DFT results

We ran DFT-r2SCAN on Pd6AuIn5 (Immm) and found that its formation energy is -0.53 eV per atom.

We ran vdW-DF-cx on Zr3RuZn2 (P-3m1) (remark: doubtful: it includes the strain energy of another functional's geometry) and found that its formation energy is -0.37 eV per atom.

When SrNi2Si2 (I4/mmm) is calculated with DFT-r2SCAN, the formation energy is -0.56 eV per atom.

We ran DFT-PBEsol on Ba3Ag3AlCd2Ge6 (F222) (remark: doubtful: it relaxed to a cell whose proportions differ from the given one's by over 8%) and found that its formation energy is -0.40 eV per atom.